Q: What does DFT (r2SCAN) give for the (110) surface of Zr4NiZn3 (P4/mmm) (6.9 Å film)?
A: The work function is 4.01 eV.

Q: What does DFT (r2SCAN) give for ordered ZnSe₀.₅Te₀.₅ (Cm)?
A: The lattice constant a is 13.80 Å, the lattice constant b is 4.174 Å, the lattice constant c is 7.207 Å and the β of the conventional cell is 100.2 °.

Task: estimate the DFT (r2SCAN) result for the Ag₂LaMg (10-10) surface (P6₃/mmc) (4.2 Å thick layer).
Answer: surface energy 1.14 J/m²

Q: What does DFT (r2SCAN) give for a film, in (100) orientation, of Sn₃ScMg₂ (film thickness ca. 9 Å, Miller indices {110} in the underlying tetragonal lattice, In substitution at the outermost Mg positions)?
A: The work function is 4.02 eV.

Task: estimate the HSE12 result for the CaHe₂ZrF₆ (110) surface (Fm-3m) (9.0 Å thick layer).
Answer: theoretical band gap 7.88 eV

Task: estimate the LAK result for PdRb₂Br₂ClI (Amm2).
Answer: formation energy -1.53 eV per atom

Task: estimate the PET-OMAD-S (machine-learned potential) result for InSbTe₄ (C2/m).
Answer: formation energy -0.13 eV per atom

Q: What does r2SCAN+SOC give for the (11-20) surface of Nb3WC4 (R-3m) (7.8 Å film)?
A: The density of states within about 0.2 eV of the Fermi level is 0.475 states/eV per atom.